| Crystal | Case | Method | Remark | Quadrupole coupling C_Q of ¹⁷O [MHz] | Field-gradient asymmetry η |
|---|---|---|---|---|---|
| low-density a-InGaZnO4 (ρ = 4.75 g/cm³) | O atom (bonded to 1 In and 2 Ga; 3.91 Å from the defect) at interstitial H (charge +1; as a hydroxyl; nearest metals Ga at 2.5 Å, In at 2.8 Å, In at 2.9 Å, In at 3.0 Å and In at 3.0 Å) | r2SCAN | such values missed their lab check; a learned potential made the glass; includes a lasting rearrangement of the glass | 5.22 | 0.30 |